| Crystal | Symmetry | Case | Functional | Remark | Result |
|---|---|---|---|---|---|
| BaSr4Zn(101) surface | P4/mmm, #123 | 11.6 Å film | HSE06 | - | electronic DOS in a window of about ±0.2 eV centered on the Fermi energy 1.143 states/eV per atom |
| Pt3AgCu8 | - | film, in (001) orientation,, about 13 Å thick ({111} on the underlying cubic axes), with Co for the outermost Cu | HISS | doubtful: the cells may differ in a second way, such as a distortion that only some of them made, so their differences needn't come from the stated change | electronic DOS in a window of about ±0.2 eV centered on the Fermi energy 0.270 states/eV per atom |
| Ti6AlAs2 | P-62m, #189 | - | PBEsol | - | C33 178.2 GPa; C44 85.18 GPa; VRH Poisson's ratio 0.280 |
| Zr3SnO8 | P-43m | Bi substituting for Sn, 1 in 4 | PBEsol | doubtful: the cell isn't fully relaxed | total spin moment per cell 1 μ_B; largest on-site spin moment 0.145 μ_B |